trigonal PtSe4Ti (space group #164) by optB88-vdW → volume per atom 22.7 A^3/atom
LuCuO2 (space group R-3m), +1% biaxial strain in the (10-10) plane by MS0 → strain-induced change in total energy 1.773 meV/atom, mean in-plane normal stress in the tension-positive convention 2.741 GPa
monoclinic BaBiO6SbSr (space group #8) by r2SCAN+D4 → volume per atom 15.2 A^3/atom
orthorhombic In2N4ScY (space group #65) by GGA-PBEsol → lowest q = 0 optical phonon frequency ν_opt (minus sign if imaginary) 113.5 cm^-1
cubic Ca4Pt (space group #221) by HSE → electronic DOS in a window of about ±0.2 eV centered on the Fermi energy 0.507 states/eV per atom
tetragonal CSn13 (space group #119) by LDA → E_form 0.29 eV per atom
tetragonal Ag2BiGaSe4 (space group #82), constrained to the Ag2InGaSe4 lattice by HSE → calculated E_gap 1.79 eV
tetragonal LaNaO4V (space group #129), -1.5% strain applied along the [001] axis by r²SCAN (remark: not the ground state) → volume per atom 12.8 A^3/atom
rhombohedral AsAuGe (space group #160) by HSE → calculated E_gap 1.10 eV
rhombohedral HfO3Sn (space group #160), (0001) biaxial strain, ε = -4.5% by r²SCAN → static k value 23.4
rhombohedral Al3Ga4P7 (space group #160) by r²SCAN → average electron effective mass 0.38 m_0
AgAl (space group P4/mmm) by HSE03 → calculated E_gap 0.00 eV